Simulation summary

At the PBE0-D3(BJ) level, the gas-phase reaction IrCp(C4H6) → IrCp + butadiene (C4H6: butadiene) shows a shortest Ir-C distance to the leaving ligand in the reactant of 2.107 Å, a longest iridium-carbon distance to the departing ligand in the reactant of 2.118 Å, a sum of Wiberg-Mayer bond orders to the leaving ligand of 2.02, a sum of Bader atomic charges over the leaving ligand in the reactant of -0.33 e and an unrelaxed electronic dissociation energy of 706 kJ mol⁻¹. According to PBE0-D3(BJ), the gas-phase reaction IrCl(cod) → IrCl + cod (cod: 1,5-cyclooctadiene) has a shortest Ir-C distance to the leaving ligand in the reactant of 2.041 Å, a longest iridium-carbon distance to the departing ligand in the reactant of 2.104 Å, a sum of Wiberg-Mayer bond orders to the leaving ligand of 2.62, a sum of Bader atomic charges over the leaving ligand in the reactant of 0.00 e and an unrelaxed electronic dissociation energy of 630 kJ mol⁻¹. According to PBE0-D3(BJ), the gas-phase reaction Ir(C5Me5)(cod) → Ir(C5Me5) + cod (cod: 1,5-cyclooctadiene) has a shortest Ir-C distance to the leaving ligand in the reactant of 2.091 Å, a longest iridium-carbon distance to the departing ligand in the reactant of 2.106 Å, a sum of Wiberg-Mayer bond orders to the leaving ligand of 2.23, a sum of Bader atomic charges over the leaving ligand in the reactant of -0.39 e and an unrelaxed electronic dissociation energy of 712 kJ mol⁻¹. According to PBE0-D3(BJ), the gas-phase reaction Ir(EtCp)(C2H4)2 → Ir(EtCp)(C2H4) + C2H4 has a shortest Ir-C distance to the leaving ligand in the reactant of 2.101 Å, a longest iridium-carbon distance to the departing ligand in the reactant of 2.104 Å, a sum of Wiberg-Mayer bond orders to the leaving ligand of 1.17, a sum of Bader atomic charges over the leaving ligand in the reactant of -0.21 e and an unrelaxed electronic dissociation energy of 349 kJ mol⁻¹. At the PBE0-D3(BJ) level, the gas-phase reaction IrCp(CO)2 → Ir(CO)2 + Cp shows a shortest Ir-C distance to the leaving ligand in the reactant of 2.244 Å, a longest iridium-carbon distance to the departing ligand in the reactant of 2.286 Å, a sum of Wiberg-Mayer bond orders to the leaving ligand of 1.05, a sum of Bader atomic charges over the leaving ligand in the reactant of -0.17 e and an unrelaxed electronic dissociation energy of 513 kJ mol⁻¹. According to PBE0-D3(BJ), the gas-phase reaction IrCp(C2H4)2 → Ir(C2H4)2 + Cp has a shortest Ir-C distance to the leaving ligand in the reactant of 2.180 Å, a longest iridium-carbon distance to the departing ligand in the reactant of 2.259 Å, a sum of Wiberg-Mayer bond orders to the leaving ligand of 1.27, a sum of Bader atomic charges over the leaving ligand in the reactant of -0.21 e and an unrelaxed electronic dissociation energy of 530 kJ mol⁻¹. According to PBE0-D3(BJ), the gas-phase reaction Ir(EtCp)(cod) → Ir(EtCp) + cod (cod: 1,5-cyclooctadiene) has a shortest Ir-C distance to the leaving ligand in the reactant of 2.094 Å, a longest iridium-carbon distance to the departing ligand in the reactant of 2.103 Å, a sum of Wiberg-Mayer bond orders to the leaving ligand of 2.27, a sum of Bader atomic charges over the leaving ligand in the reactant of -0.33 e and an unrelaxed electronic dissociation energy of 721 kJ mol⁻¹. At the PBE0-D3(BJ) level, the gas-phase reaction Ir(MeCp)(CO)2 → Ir(CO)2 + MeCp shows a shortest Ir-C distance to the leaving ligand in the reactant of 2.240 Å, a longest iridium-carbon distance to the departing ligand in the reactant of 2.279 Å, a sum of Wiberg-Mayer bond orders to the leaving ligand of 1.05, a sum of Bader atomic charges over the leaving ligand in the reactant of -0.16 e and an unrelaxed electronic dissociation energy of 505 kJ mol⁻¹.